Calculated properties

| Crystal | Symmetry | Method | Result |
|---|---|---|---|
| Rb2Li2PuO4 | C2/m | DFT-r2SCAN | volume 15.1 Å³/atom |
| DyPt8P2 | C2/m | DFT-r2SCAN | volume 16.2 Å³/atom |
| Zr6In5Sn | Immm, No. 71 | DFT-r2SCAN | formation energy -0.44 eV/atom |
| TlGeAsO6 | P312, No. 149 | r2SCAN with spin–orbit coupling | valence spin splitting 10 meV; conduction spin splitting 0.00 meV |